DFT results

crystal; symmetry; method; result
Rh7Ni; Fm-3m, No. 225; r2SCAN; "unscreened plasma energy of free electrons 8.29 eV; lowest plasmon 8.95 eV; plasmonic quality −ε1/ε2 at 633 nm 1.2; sunlight absorbed by an opaque piece 17 %; daylight through a 10 nm film 12 %; mean interband ε2 from 800 to 2500 nm 65"
MgCuAu2; Fm-3m; r2SCAN; "unscreened plasma energy of free electrons 8.72 eV; plasmonic quality −ε1/ε2 at 633 nm 2.2; sunlight absorbed by an opaque piece 17 %; daylight through a 10 nm film 37 %; mean interband ε2 from 800 to 2500 nm 20"
Cu4LaCa2Si4; Immm, No. 71; r2SCAN; "unscreened plasma energy of free electrons 4.25 eV; least unscreened plasma energy over polarisations 4.09 eV; lowest plasmon 14.22 eV; plasmonic quality −ε1/ε2 at 633 nm 0.11; sunlight absorbed by an opaque piece 45 %; daylight through a 10 nm film 40 %"
AuPdMg4La2; Amm2, No. 38; r2SCAN; "unscreened plasma energy of free electrons 3.19 eV; least unscreened plasma energy over polarisations 2.66 eV; lowest plasmon 10.93 eV; plasmonic quality −ε1/ε2 at 633 nm 0.42; sunlight absorbed by an opaque piece 37 %; daylight through a 10 nm film 25 %"
Ni7Zr3As4; C2/m, No. 12; r2SCAN; "unscreened plasma energy of free electrons 2.08 eV; least unscreened plasma energy over polarisations 1.63 eV; lowest plasmon 19.43 eV; sunlight absorbed by an opaque piece 47 %; daylight through a 10 nm film 24 %; width of hyperbolic range 0.00 eV"
SnLa2Sb4; P-4m2, No. 115; r2SCAN+rVV10; "unscreened plasma energy of free electrons 3.41 eV; least unscreened plasma energy over polarisations 1.84 eV; lowest plasmon 14.25 eV; sunlight absorbed by an opaque piece 47 %; daylight through a 10 nm film 30 %; width of hyperbolic range 0.32 eV"
ZnPd3Sr2Ge4; P-4m2, No. 115; r2SCAN; "unscreened plasma energy of free electrons 5.03 eV; least unscreened plasma energy over polarisations 3.64 eV; lowest plasmon 13.03 eV; plasmonic quality −ε1/ε2 at 633 nm 0.78; sunlight absorbed by an opaque piece 35 %; daylight through a 10 nm film 42 %"
BiLa4Se2S; Imma, No. 74; r2SCAN+rVV10; "unscreened plasma energy of free electrons 2.80 eV; least unscreened plasma energy over polarisations 2.70 eV; lowest plasmon 11.09 eV; sunlight absorbed by an opaque piece 58 %; daylight through a 10 nm film 60 %; width of hyperbolic range 0.00 eV"